Task: estimate the r2SCAN result for Zr5Sb3N in P63/mcm.
Answer: net moment 0.00 μB/atom

Task: estimate the rev-vdW-DF2 result for CaTl₂Se₂ in No. 166.
Answer: density 6.66 g/cm³ and energy above competing phases 15 meV/atom